Formula; System; Method; Remark; Result
acetylacetone (enol) adsorbed on fluorinated monoclinic HfO2(001), with 7.6 bridging F per nm²; coverage 0.95 per nm², intact; r2SCAN+rVV10; "not checked against measurements; one of several forms of this termination; the surface is metastable, as it has a lower form"; E_ads (negative for stable adsorption) -1.58 eV
amorphous SiO2 surface bearing 4.1 OH groups per nm²; "reaction O-[C4H12NSi]* + Mo(NtBu)2(NMe2)2 → O-Mo(NtBu)2(NMe2)* + [C4H12NSi]NMe2 (Mo(NtBu)2(NMe2)2 = bis(tert-butylimido)bis(dimethylamido)molybdenum) at a full inhibitor layer of bis(dimethylamino)dimethylsilane (bound by SiMe2(NMe2)2 + H* → SiC4H12N* + C2H7N; 2.1 per nm²), 1.45 nm² cell"; r2SCAN+rVV10; "not checked against measurements; from a constrained structure, not a true saddle; one patch of a glass that a learned potential made; the slab has a lower form"; "transition-state level, with the zero of energy at the separated reactants 1.26 eV; energy barrier with respect to the adsorbed state 2.05 eV"
Cl_O defect in melt-quenched amorphous InGaZnO4 (quench rate: 270 K/ps); at an O site originally bonded to Ga at 1.84 Å, Zn at 2.05 Å, In at 2.14 Å, Zn at 2.18 Å; DD-PBE0; "a learned potential made the glass; not checked against measurements; one site in one model"; "O vacancy filling energy relative to ½Cl2 (q = 0 empty, q = +1 filled, E_F at the CBM, negative if exothermic) -1.00 eV; O vacancy filling energy relative to ½Cl2 (q = +2 empty, q = +1 filled, E_F at the CBM, negative if exothermic) -2.97 eV"
β-Si3N4(0001) with a mixed termination of 6.0 NH2 nm⁻² and 6.0 NH nm⁻²; "etch step (*N)2GeF2 + H2O(g) → (*N)GeF2(OH) + *NH (H2O breaking the Ge-N back bond; once the site has reacted with 1 HF; Ge in place of the reacting Si atom; the site also has a dative bond to *NH2), 1.50 nm² cell"; r2SCAN+rVV10; not checked against measurements; "adsorption energy of the pre-reaction complex (negative if exothermic) -0.67 eV; reaction energy from separated reactants to product -0.39 eV"
CHCHC(C(C)(CH))CHCHC adsorbed on Ru(10-11); -; optB88-vdW//rev-vdW-DF2; the same calculation in rev-vdW-DF2 missed its lab check; reaction energy of formation from gaseous CH4 and gaseous H2 8.13 eV
adsorbate-free W (110) facet; O atom (bonded to 3 W of the surface) of reacted N2O (split into N2 (on W) and O (on W)), coverage 0.88 per nm²; r2SCAN on r2SCAN+rVV10 geometries; other products may be lower; "Q_Bader of O (ground state) -1.14 e; Bader atomic charge q(O) in the core-hole final state, hole charge counted -0.77 e; screening electrons gained by the adsorbate with the core hole (Bader count, which overstates charge transfer) 0.65"
ZrCl4 adsorbed on GaN(0001), with OH on three in four of the top Ga atoms and H2O on the rest; coverage 0.95 per nm², reacted: split into ZrCl3 (on O) and Cl (on Ga), 1 Zr-Cl bond opened; ωB97M-V//r2SCAN+rVV10; "not checked against measurements; the slab has an unscreened polarization field; the surface is metastable, as it has a lower form; other products may be lower"; reactive adsorption energy from the gas (negative if exothermic) -2.90 eV
bare (111) face of copper; "RuO4 adsorbed on a full inhibitor layer of 1,2,4-triazole (bound by triazole → C2H2N3* + ½ H2; 5.4 per nm²), less one molecule per cell,, 1.48 nm² cell"; transition-state theory on r2SCAN+rVV10; "not checked against measurements; the inhibitors move aside, over an unknown barrier; with estimated vibrations"; "Arrhenius activation energy for molecular desorption (250 °C) 3.44 eV; log10 of the prefactor of molecular desorption in s⁻¹ at 250 °C 17.0; log10 of the rate coefficient for molecular desorption in s⁻¹ at 150 °C -24.0; log10 of the rate coefficient for molecular desorption in s⁻¹ at 250 °C -16.1; log10 of the rate coefficient for molecular desorption in s⁻¹ at 350 °C -10.8"
O vacancy with 2 added H atoms near the amorphous SiO2/amorphous InGaZnO4 interface; 3.3 Å into the amorphous InGaZnO4 from interface 1; HSE06; "one site in one model; includes a wider rearrangement of the stack; a lower structure may be missing; the passivant doesn't stay bonded at the defect; an unsure charge correction; not checked against measurements"; E_reaction (passivation, H2 reservoir) at E_F = E_midgap of amorphous InGaZnO4, negative for exothermic -3.29 eV
COOH* dissociation to CO2* + H* over the hexagonal MoSi2(10-11) surface with Si termination; -; optB88-vdW//rev-vdW-DF2; "not checked against measurements; the surface itself rearranges"; energy change of the surface reaction, each species adsorbed on its own -0.27 eV
gaseous RhCp(C4H6); name: (butadiene)(cyclopentadienyl)rhodium; ωB97M-V without VV10//ωB97X-D3(BJ); not checked against measurements; mean static electronic polarisability 19.7 Å^3
Si (silicon); Cd substitutional (Cd_Si), charge -1, spin 1/2, about Cs symmetry, nucleus: Cd with 4 Si at 2.48 to 2.61 Å, part of the defect, 2.61 Å from the atom with the most spin; HSE06; sensitive to the k-mesh; "net spin within the atom's Voronoi cell 0.124 electrons; local s-channel spin population (PAW-sphere projection) -0.003 electrons; atomic p spin population ρ_p (PAW sphere) 0.068 electrons; N_d↑ − N_d↓ in the atom's PAW sphere 0.015 electrons; f component of the site's PAW-sphere spin magnetisation 0.001 electrons"
amorphous multicomponent oxide with In, Ga and Zn cations in a mole ratio of 1:3:6; Ga atom (bonded to 4 O at 1.80 to 1.87 Å) (the 4th highest in coupling of 4 such), defect-free, quenched sample 3; r2SCAN with semicore states; "such values missed their lab check; a learned potential made the glass"; ⁷¹Ga C_Q 12.5 MHz
am-Ga2O3; "O atom (of a hydroxyl; neighbours Ga at 1.86 Å (which has 4 O), Ga at 1.96 Å (5 O); H at 0.994 Å; 0.99 Å from the defect) at interstitial H (charge +1; as a hydroxyl; nearest metals Ga at 2.4 Å, Ga at 2.5 Å, Ga at 2.6 Å, Ga at 2.7 Å and Ga at 3.2 Å), 1 eV broadening, energy scale calibrated to ZnO's measured peak"; r2SCAN with half a core hole; "such values missed their lab check; a learned potential made the glass"; "onset energy of the oxygen K-edge NEXAFS spectrum at the 0.25 Mb level 534.50 eV; center of gravity of the O K-edge absorption from 528 to 548 eV 540.54 eV; O K-edge NEXAFS peak position (1st of 2) 536.4 eV; O K-edge NEXAFS peak energy (2nd peak out of 2) 540.8 eV"
amorphous multicomponent oxide with In, Ga and Zn cations in a mole ratio of 2:1:1; O atom (bonded to 3 In at 2.07 to 2.11 Å), defect-free, quenched sample 3; r2SCAN with semicore states; "such values missed their lab check; a learned potential made the glass"; ¹⁷O QCC (C_Q) 3.79 MHz
lone O ad-atom on Ir(111); -; PBEsol; not checked against measurements; energy of adsorption from the free atom (negative for stable adsorption) -5.261 eV